Computed values

HSE predicts that a Ge dangling bond (backed by three Si) with added F near the interface of SiO2 on relaxed Si0.75Ge0.25(001) (0.6 Å into the Si0.75Ge0.25 from interface 2) (remark: one site in one model; the site was built around H, so may be tight; a lower structure may be missing; not checked against measurements) has a binding energy (positive if bound) relative to interstitial F 7.1 Å into the Si0.75Ge0.25 (Fermi level at the VBM of Si0.75Ge0.25) of 1.63 eV, a binding energy (positive if bound) relative to interstitial F 7.1 Å into the Si0.75Ge0.25 (Fermi level at mid-gap of Si0.75Ge0.25) of 1.94 eV and a binding energy (positive if bound) relative to interstitial F 7.1 Å into the Si0.75Ge0.25 (Fermi level at the CBM of Si0.75Ge0.25) of 1.21 eV.